When Ce2Fe12Co5 [R-3m] is calculated with r2SCAN meta-GGA, the max. atomic moment is 2.85 μB, the net magnetization is 1.70 T and the absolute DOS spin polarization at EF is 69 %.